{"compound": "tetragonal Zr2Ta2Pt", "space_group": "I4/mmm", "method": "PBEsol", "ρ(300 K) [uOhm cm]": 26.7}